DFT results

| crystal | case | method | remark | result |
|---|---|---|---|---|
| aqueous-phase Si–Sb bond cleavage of SiH2(OH)–SbH2 by the NH2O⁻ anion (cluster model of Si doped with Sb) | 1 M etchant, 3 more waters treated explicitly, associative channel | r²SCAN-D4/SMD//B3LYP-D4 | this method missed its lab check | ΔG‡ at 25 °C (maximum rise in G from the reactants or any prior minimum) 34.0 kJ mol⁻¹; log10 of the Eyring rate constant per bond (s⁻¹) at 25 °C and 1 M etchant 6.8 |
| oxidation of the Si-Si bond of Si(OH)F-Si by H2O2 with F⁻ in water, on an edge of a ten-atom silicon cage capped with H as on a (100) face (cluster model) | 3 extra waters included explicitly, relative to the preassociated etchant at 1 M, multistep oxidation path | ωB97M-V/C-PCM//B3LYP-D4 | this method missed its lab check | ΔG‡ at 25 °C (maximum rise in G from the reactants or any prior minimum) 33.8 kJ mol⁻¹; decadic logarithm of the Eyring–Polanyi rate per bond in s⁻¹ at 25 °C with the pre-formed etchant complex at 1 mol dm⁻³ 6.9 |
| the aqueous cleavage of the Si-O bond of Si(OH)3-OGe(OH)3 (a cluster model of SiGe's oxide) by H2PO4⁻ | 3 further explicit waters, etchant at 1 mol/L, associative path | PBE0-D3(BJ)/SMD//B3LYP-D4 | this method missed its lab check | ΔG‡ at 25 °C (maximum rise in G from the reactants or any prior minimum) 66.2 kJ mol⁻¹; log10 of the Eyring rate constant per bond (s⁻¹) at 25 °C and 1 M etchant 1.2 |
| the aqueous oxidation of the Si-Ge bond of SiH2(GeH3)-GeH3 (a cluster model of SiGe) by H2O2 | 2 further explicit waters, etchant at 1 mol/L, an alternative to the lowest path found, one-step oxidation | ωB97M-V/C-PCM//B3LYP-D4 | this method missed its lab check; ωB97M-V's barriers for Ge and SiGe are far above those from measured etch rates | ΔG‡ at 25 °C (maximum rise in G from the reactants or any prior minimum) 142.8 kJ mol⁻¹ |
| aqueous reaction In(OH)2(H2O)-OSi(OH)3 + F⁻ (In–O cleavage, In silicate cluster model) | 3 additional explicit H₂O, etchant at 1 mol L⁻¹, path starting with binding of the new group at the metal center | LC-ωPBE-D3(BJ)/SMD//B3LYP-D4 | this method missed its lab check; the metal has fewer neighbors than in many solids, so may react far more easily than its film; the metal may hold too few waters; ωB97M-V's barriers on metals are below measured ones; forms with a further bridge, which can be much lower, were left out | ΔG‡ at 25 °C (maximum rise in G from the reactants or any prior minimum) 27.1 kJ mol⁻¹; log10 of the Eyring rate constant per bond (s⁻¹) at 25 °C and 1 M etchant 8.0 |
| Si(OH)3-NHSiH3 + HF reaction in water (Si–N bond breaking, silicon nitride cluster model) | 1 M etchant, 6 more waters treated explicitly, associative channel | ωB97M-V/C-PCM//B3LYP-D4 | this method missed its lab check; ωB97M-V's Si-N barriers are far below those from measured etch rates | ΔG‡ at 25 °C (maximum rise in G from the reactants or any prior minimum) 51.2 kJ mol⁻¹; log10 of the Eyring rate constant per bond (s⁻¹) at 25 °C and 1 M etchant 3.8 |
| Si–Si bond breaking by F⁻ attack on SiF3-SiH2SiH3 in water (cluster model for Si) | 1 M etchant, 3 more waters treated explicitly, associative channel, distinct from the lowest-lying path found | ωB97M-V/C-PCM//B3LYP-D4 | this method missed its lab check; rough, as a constrained structure stands in for a saddle | ΔG‡ at 25 °C (maximum rise in G from the reactants or any prior minimum) 75.9 kJ mol⁻¹ |
| the aqueous cleavage of the Y-O bond of YCl2(H2O)-OY(OH)2(H2O) (a cluster model of Y2O3) by HCl | 3 further explicit waters, etchant at 1 mol/L, its parts already together, a path on which the metal first binds the new group | LC-ωPBE-D3(BJ)/SMD//B3LYP-D4 | this method missed its lab check; the metal has fewer neighbors than in many solids, so may react far more easily than its film; the metal may hold too few waters; ωB97M-V's barriers on metals are below measured ones; forms with a further bridge, which can be much lower, were left out | ΔG‡ at 25 °C (maximum rise in G from the reactants or any prior minimum) 48.6 kJ mol⁻¹; decadic logarithm of the Eyring–Polanyi rate per bond in s⁻¹ at 25 °C with the pre-formed etchant complex at 1 mol dm⁻³ 4.3 |